Relaxed structures from a DFT study of the etch step (*Si)(*SiF)SiF2 + F(g) → (*Si)SiF3 + *SiF• (F• breaking the Si-Si chain bond; once the site has reacted with 1 F2) on Si(110), with one F on each top Si atom

They can include metastable forms, forms that only their symmetry keeps from distorting, and reference structures, such as a clean host or a free molecule. Many lattices were held, and may come from another functional. Learned potentials proposed many of the starting structures, and made any amorphous part.

A slab (15 F, 12 H and 60 Si atoms, net moment 1 μB), relaxed in r2SCAN+rVV10 with the first 24 atoms held:
87
Lattice="11.531 0 0 0 10.8715 0 0 0 25" pbc="T T F"
H 0 0.874 6
H 3.844 0.874 6
H 7.687 0.874 6
H 1.922 3.203 6
H 5.766 3.203 6
H 9.609 3.203 6
H 0 6.309 6
H 3.844 6.309 6
H 7.687 6.309 6
H 1.922 8.639 6
H 5.766 8.639 6
H 9.609 8.639 6
Si 0 0 7.214
Si 3.844 0 7.214
Si 7.687 0 7.214
Si 1.922 4.077 7.214
Si 5.766 4.077 7.214
Si 9.609 4.077 7.214
Si 0 5.436 7.214
Si 3.844 5.436 7.214
Si 7.687 5.436 7.214
Si 1.922 9.513 7.214
Si 5.766 9.513 7.214
Si 9.609 9.513 7.214
Si 0.013 1.364 9.116
Si 3.843 1.358 9.133
Si 7.685 1.362 9.13
Si 1.929 2.724 9.122
Si 5.764 2.721 9.128
Si 9.613 2.714 9.126
Si 0 6.792 9.125
Si 3.842 6.789 9.144
Si 7.681 6.802 9.112
Si 1.92 8.149 9.139
Si 9.61 8.148 9.119
Si 5.758 8.153 9.122
Si 1.925 4.091 11.033
Si 9.598 4.093 11.03
Si 7.684 5.443 11.019
Si 11.53 5.438 11.046
Si 5.756 9.519 11.032
Si 9.626 9.53 11.014
Si 0.016 10.865 11.018
Si 3.825 10.854 11.044
Si 7.688 10.86 11.038
Si 5.763 4.077 11.051
Si 3.849 5.437 11.082
Si 1.921 9.478 11.085
Si 11.498 1.398 12.889
Si 5.736 2.621 12.87
Si 1.908 2.718 12.927
Si 9.565 2.724 12.935
Si 7.737 6.874 12.872
Si 5.773 8.167 12.948
Si 9.656 8.208 12.943
Si 3.809 1.327 12.971
Si 7.666 1.322 12.974
Si 0.012 6.786 12.974
Si 3.891 6.752 13.042
Si 1.947 8.137 13.052
Si 11.483 0.093 14.812
Si 7.846 5.593 14.803
Si 1.884 4.043 14.852
Si 9.587 4.049 14.873
F 6.433 4.822 14.898
Si 11.498 5.39 14.877
Si 5.728 9.491 14.887
Si 1.836 9.6 14.934
Si 9.615 9.564 14.88
Si 3.815 10.848 14.911
Si 7.647 10.842 14.917
Si 3.559 5.658 15.137
F 2.836 6.877 15.922
F 7.917 6.583 16.039
F 11.467 1.053 16.099
F 1.911 3.053 16.119
F 5.673 8.463 16.128
F 3.854 0.904 16.216
F 7.615 0.946 16.19
F 9.506 3.123 16.176
F 11.481 6.321 16.183
F 9.727 8.636 16.182
F 1.617 8.956 16.383
F 5.206 3.225 16.604
Si 4.74 4.697 16.918
F 5.957 5.485 17.526
F 3.633 4.628 18.039

A slab (15 F, 12 H and 60 Si atoms, net moment 1 μB), relaxed in r2SCAN+rVV10 with the first 24 atoms held:
87
Lattice="11.531 0 0 0 10.8715 0 0 0 22.5" pbc="T T F"
H 0 0.874 6
H 3.844 0.874 6
H 7.687 0.874 6
H 1.922 3.203 6
H 5.766 3.203 6
H 9.609 3.203 6
H 0 6.309 6
H 3.844 6.309 6
H 7.687 6.309 6
H 1.922 8.639 6
H 5.766 8.639 6
H 9.609 8.639 6
Si 0 0 7.214
Si 3.844 0 7.214
Si 7.687 0 7.214
Si 1.922 4.077 7.214
Si 5.766 4.077 7.214
Si 9.609 4.077 7.214
Si 0 5.436 7.214
Si 3.844 5.436 7.214
Si 7.687 5.436 7.214
Si 1.922 9.513 7.214
Si 5.766 9.513 7.214
Si 9.609 9.513 7.214
Si 0 1.39 9.097
Si 3.859 1.367 9.131
Si 7.68 1.362 9.13
Si 1.936 2.716 9.113
Si 9.596 2.718 9.119
Si 0.001 6.787 9.122
Si 3.853 6.785 9.123
Si 7.677 6.781 9.136
Si 1.925 8.146 9.114
Si 9.606 8.14 9.115
Si 5.766 8.151 9.125
Si 5.774 2.74 9.19
Si 3.847 0.005 11.046
Si 11.528 0.038 10.993
Si 1.943 4.062 11.03
Si 9.597 4.057 11.047
Si 0.003 5.383 11.008
Si 3.858 5.422 11.038
Si 5.764 9.521 11.032
Si 9.63 9.548 10.987
Si 1.906 9.556 10.985
Si 7.688 10.865 11.039
Si 7.694 5.433 11.073
Si 5.776 4.067 11.192
Si 1.904 8.15 12.836
Si 11.528 1.365 12.925
Si 1.928 2.697 12.939
Si 0.026 6.761 12.882
Si 3.842 6.853 12.878
Si 7.758 6.903 12.9
Si 9.702 8.183 12.87
Si 3.828 1.288 13.021
Si 7.688 1.274 13.008
Si 9.576 2.695 12.967
Si 5.781 8.194 12.962
Si 5.758 2.648 13.148
Si 3.68 5.481 14.718
Si 1.85 4.075 14.831
Si 11.495 5.439 14.815
Si 1.869 9.399 14.787
Si 9.722 9.467 14.82
Si 0.045 10.864 14.819
Si 9.595 4.083 14.865
Si 7.912 5.723 14.903
Si 5.769 9.491 14.946
Si 3.752 10.73 14.925
Si 7.78 10.727 14.919
F 6.352 5.307 15.111
Si 5.838 2.955 15.509
F 5.669 1.431 15.938
F 0.074 0.918 16.127
F 3.896 6.316 16.061
F 11.496 6.342 16.138
F 1.817 8.41 16.051
F 9.874 8.577 16.143
F 3.367 0.69 16.247
F 1.89 3.18 16.156
F 9.779 3.191 16.18
F 7.215 3.295 16.21
F 8.17 6.65 16.16
F 5.794 8.46 16.177
F 8.068 0.71 16.25
F 4.707 3.668 16.354

A slab (15 F, 12 H and 60 Si atoms, net moment 1 μB), relaxed in r2SCAN+rVV10 with the first 24 atoms held:
87
Lattice="11.531 0 0 0 10.8715 0 0 0 22.5" pbc="T T F"
H 0 0.874 6
H 3.844 0.874 6
H 7.687 0.874 6
H 1.922 3.203 6
H 5.766 3.203 6
H 9.609 3.203 6
H 0 6.309 6
H 3.844 6.309 6
H 7.687 6.309 6
H 1.922 8.639 6
H 5.766 8.639 6
H 9.609 8.639 6
Si 0 0 7.214
Si 3.844 0 7.214
Si 7.687 0 7.214
Si 1.922 4.077 7.214
Si 5.766 4.077 7.214
Si 9.609 4.077 7.214
Si 0 5.436 7.214
Si 3.844 5.436 7.214
Si 7.687 5.436 7.214
Si 1.922 9.513 7.214
Si 5.766 9.513 7.214
Si 9.609 9.513 7.214
Si 3.846 1.368 9.121
Si 7.688 1.362 9.125
Si 11.523 1.393 9.099
Si 1.926 2.729 9.127
Si 5.77 2.73 9.136
Si 9.598 2.734 9.127
Si 3.849 6.788 9.138
Si 11.526 6.78 9.124
Si 1.91 8.133 9.107
Si 5.77 8.141 9.115
Si 9.615 8.144 9.134
Si 7.686 6.781 9.155
Si 11.52 0.054 11.006
Si 1.938 4.099 11.041
Si 9.602 4.093 11.048
Si 1.867 9.533 10.976
Si 5.769 9.502 11.02
Si 9.645 9.517 11.045
Si 3.817 10.812 10.983
Si 7.713 10.826 11.006
Si 5.771 4.067 11.081
Si 3.856 5.442 11.076
Si 7.692 5.449 11.118
Si 11.529 5.437 11.054
Si 5.75 2.465 12.822
Si 3.792 1.217 12.925
Si 7.74 1.256 12.94
Si 0.021 1.448 12.902
Si 1.986 2.732 12.944
Si 3.802 6.873 12.949
Si 1.887 8.206 12.889
Si 5.765 8.165 12.944
Si 9.576 2.743 12.963
Si 11.522 6.807 12.964
Si 7.722 6.863 13.022
Si 9.646 8.232 13.017
F 5.733 5.056 14.39
Si 0.082 0.128 14.808
Si 5.722 3.52 14.842
Si 0.01 5.38 14.836
Si 1.891 9.52 14.837
Si 1.939 4.088 14.867
Si 9.603 4.061 14.914
Si 5.798 9.481 14.872
Si 9.732 9.658 14.946
Si 3.851 10.773 14.894
Si 7.715 10.816 14.907
Si 3.204 6.035 15.049
Si 8.172 5.906 15.15
F 6.989 3.263 15.741
F 4.501 3.339 15.816
F 9.167 7.004 15.752
F 0.147 1.063 16.109
F 5.827 8.499 16.144
F 3.848 0.831 16.201
F 7.634 0.837 16.238
F 9.677 3.085 16.18
F 1.905 3.203 16.196
F 0.105 6.216 16.209
F 1.786 8.597 16.153
F 7.073 5.862 16.292
F 4.231 6.148 16.262
F 9.962 9.134 16.445
